Simulation summary

* a free-standing (111) film of 5 cation layers cut from polar orthorhombic (Pca21) Hf0.5Zr0.5O2, polar axis c, Hf and Zr in alternate planes, with 1 × (3 O replaced by 2 N) on each face per 45 Å² cell: r2SCAN on r2SCAN+rVV10 geometries (remark: not checked against measurements) ΔE_bulk of the parent phase relative to the m-phase (P21/c) 54.6 meV per cation, vacuum level of the positively polarized surface relative to the negatively polarized surface -1.29 eV
* t-HfO₂ (001) slab in vacuum (P42/nmc, 6 cation layers), HCl adsorbed on both surfaces at 1 per 25 Å² each, indexed to lattice parameters 3.6, 3.6 and 5.2 Å: one-shot HSE06 on r2SCAN+rVV10 orbitals and geometries (remark: not checked against measurements) ΔE_bulk of the parent phase relative to the m-phase (P21/c) 155.5 meV per cation
* unsupported c-ZrO₂(111) film (P4̄3m, 5 cation layers), adsorbate density 4 H₂O/45 Å² on each face: r2SCAN+rVV10 (remark: not checked against measurements) ΔE_bulk of the parent phase relative to the m-phase (P21/c) 88.4 meV per cation